First-principles data

HSE06 gives the (110) surface of Nb4W3Mo4 (space group C2/m) (8.9 Å film) a D(E) averaged from about 0.2 eV below to about 0.2 eV above EF of 0.582 states/eV per atom.

HSE12 predicts that InIr2W (space group P4/mmm, #123) has a D(E) averaged from about 0.2 eV below to about 0.2 eV above EF of 0.337 states/eV per atom and a Fermi velocity averaged over the Fermi surface of 8.785 10⁵ m/s.

HSE12s predicts that W5V4 (space group C2/m, #12) has a D(E) averaged from about 0.2 eV below to about 0.2 eV above EF of 0.616 states/eV per atom.

MS-B86bl gives Ta8Sn (space group I4/mmm) a D(E) averaged from about 0.2 eV below to about 0.2 eV above EF of 1.046 states/eV per atom.

PBEsol predicts that Hf4Sb2AsP (space group P-3m1, #164) has a D(E) averaged from about 0.2 eV below to about 0.2 eV above EF of 0.208 states/eV per atom, a G_VRH of 68.92 GPa, a modulus of elasticity (Hill average) of 175.1 GPa, a c11 of 181.1 GPa, a c12 of 86.80 GPa and a c13 of 103.0 GPa.

PBEsol predicts that the (001) surface of NiCu (space group C2/m) (8.5 Å film) has a D(E) averaged from about 0.2 eV below to about 0.2 eV above EF of 1.241 states/eV per atom and a maximum atom-resolved spin moment of 0.331 μ_B.

r2SCAN gives the (001) face of AlCoTi (space group Cmcm, #63) (8.0 Å thick) a D(E) averaged from about 0.2 eV below to about 0.2 eV above EF of 0.750 states/eV per atom.

r²SCAN+rVV10 predicts that the (110) face of ZnCrTi2 (space group P4/mmm, #123) (8.7 Å thick) has a D(E) averaged from about 0.2 eV below to about 0.2 eV above EF of 1.269 states/eV per atom.

GAM predicts that the (11-20) face of Sc5C (space group R-3m, #166) (9.8 Å thick) has a D(E) averaged from about 0.2 eV below to about 0.2 eV above EF of 1.378 states/eV per atom.

HSE12 gives the (100) surface of Y5SiSe5 (space group C2/m) (18.2 Å film) a D(E) averaged from about 0.2 eV below to about 0.2 eV above EF of 0.250 states/eV per atom.

HSE06 gives the (10-10) surface of Hf2AlC MAX phase (space group P63/mmc) (14.0 Å film) a D(E) averaged from about 0.2 eV below to about 0.2 eV above EF of 0.331 states/eV per atom.

r2SCAN gives InPd2La2 (space group P4/mbm, #127) (remark: doubtful) a D(E) averaged from about 0.2 eV below to about 0.2 eV above EF of 0.540 states/eV per atom.

OFR2 predicts that La2Sr (space group P-3m1, #164) has a D(E) averaged from about 0.2 eV below to about 0.2 eV above EF of 1.509 states/eV per atom and a Fermi velocity averaged over the Fermi surface of 2.262 10⁵ m/s.

MS1 predicts that a (0001) film of Hf2Se (approximately 12 Å thick, with Sn on the outermost Hf sites) has a D(E) averaged from about 0.2 eV below to about 0.2 eV above EF of 0.395 states/eV per atom.

BEEF-vdW gives the (001) surface of YCo4Sn2Ge4 (space group I-42m) (12.5 Å film) (remark: doubtful: the average over energy may be far from the value at the Fermi level itself, and can even change the other way) a D(E) averaged from about 0.2 eV below to about 0.2 eV above EF of 0.633 states/eV per atom.

r2SCAN predicts that the (010) face of IrLaCa2 (space group Pnma, #62) (4.8 Å thick) has a D(E) averaged from about 0.2 eV below to about 0.2 eV above EF of 0.590 states/eV per atom.

PBEsol predicts that W2Sc2C3 (space group C2/m, #12) has a D(E) averaged from about 0.2 eV below to about 0.2 eV above EF of 0.332 states/eV per atom.

LDA gives the (10-10) face of InRuSc (space group P-62m, #189) (10.9 Å thick) a D(E) averaged from about 0.2 eV below to about 0.2 eV above EF of 0.704 states/eV per atom.

LDA predicts that the (11-20) surface of Sc2InSe (space group R-3m) (3.6 Å film) has a D(E) averaged from about 0.2 eV below to about 0.2 eV above EF of 1.193 states/eV per atom.

rMS-RPBEl predicts that the (100) face of NiCoCaSi2 (space group I-4m2, #119) (7.7 Å thick) (remark: doubtful: the cells may differ in a second way, such as a distortion that only some of them made, so their differences needn't come from the stated change) has a D(E) averaged from about 0.2 eV below to about 0.2 eV above EF of 0.631 states/eV per atom.

HSE12 predicts that the (110) surface of WPd4Au (space group Pmmm) (6.8 Å film) has a D(E) averaged from about 0.2 eV below to about 0.2 eV above EF of 0.403 states/eV per atom.

PBEsol predicts that the (100) surface of Pd4BiAs3 (space group Imm2) (9.7 Å film) has a D(E) averaged from about 0.2 eV below to about 0.2 eV above EF of 0.350 states/eV per atom.

r²SCAN+SOC gives the (110) face of AgY3Mg2 (space group P4/mmm, #123) (10.4 Å thick) a D(E) averaged from about 0.2 eV below to about 0.2 eV above EF of 1.046 states/eV per atom.

HSE06 gives NbCuAl (space group I4mm) a D(E) averaged from about 0.2 eV below to about 0.2 eV above EF of 0.324 states/eV per atom and a Fermi velocity averaged over the Fermi surface of 6.113 10⁵ m/s.